* amorphous oxide with a metal composition of In:Ga:Zn = 1:1:2, O atom (bonded to 2 Ga and 1 Zn at 1.89 to 1.93 Å), non-defective cell, melt-quench realization 8: LAK on r²SCAN geometries (remark: such values missed their lab check; a learned potential made the glass) ¹⁷O quadrupole coupling constant (C_Q) 3.20 MHz
* bare Si(111), with adatoms and rest atoms (2×2), recoil ejection of Si from the surface, outward normal recoil of the highest atom, an Si with 4 Si-Si surface bonds, cell area 1.54 nm², 0 K: RPBE on r²SCAN geometries (remark: the same calculation in r2SCAN missed its lab check on differences between elements' cohesive energies) rigid dissociation energy for loss of neutral Si (no atoms relaxed) 5.61 eV
* electron-impact ionization of the gaseous tetrahydrofuran adduct of Co(CO)(NO) yielding the THF cation, neutral Co(CO)(NO) and 2 electrons, thf: tetrahydrofuran: ωB97M-V//ωB97X-D3(BJ) (remark: not checked against measurements; spin-contaminated) thermodynamic energy threshold E_thr at 0 K 10.25 eV
* hexagonal La2O3 in P-3m1, F on O's site next to Hf on La's site, charge +2, on the O site with 6 La at 2.73 Å: r2SCAN O Bader charge averaged over 2 atoms located 2.1 Å from the center of the defect -1.37 e, O Bader charge averaged over 2 atoms located 2.6 Å from the center of the defect -1.41 e, La Bader charge averaged over 2 atoms located 3.0 Å from the center of the defect 2.11 e, La Bader charge averaged over 2 atoms located 3.1 Å from the center of the defect 2.11 e, q_Bader(O) for one atom 3.3 Å from the defect center -1.35 e, q_Bader(O) for one atom 3.6 Å from the defect center -1.33 e